Q: What does transition-state theory on optB88-vdW//r²SCAN+rVV10 (no better than guessing on published processes) give for the initial uptake of isopropoxodimethylaluminium with no inhibitor on clean Cu(111) vs. amorphous SiO2 with 4.1 OH/nm² (P_prec = 10 Pa) (remark: r2SCAN+rVV10 missed its lab check on sticking probabilities; first steps on ideal surfaces, not a film's selectivity; one patch of a glass that a learned potential made; the reference surface relaxed to a lower form; the slab has a lower form; this approach missed its lab check on selectivity; uptake on Cu(111) may be too high; uptake on SiO2 may be too high)?
A: The orders of magnitude by which uptake on Cu(111) is faster than on SiO2 at 150 °C is -0.1 and the orders of magnitude by which uptake on Cu(111) is faster than on SiO2 at 250 °C is -0.6.